Calculated properties

We ran DFT (r2SCAN) on Ba2CuGa7 (No. 115) and found that its hyperbolic spectral bandwidth Δ(ħω) is 0.00 eV and its average interband ε₂ between 800 and 2500 nm is 32.